When the (100) facet of monoclinic Ba2Sr3Ca4 (space group C2/m, monoclinic) (8.3 Å thick film) is calculated with HISS+SOC, the D(E) averaged from about 0.2 eV below to about 0.2 eV above E_F is 1.182 states/eV per atom.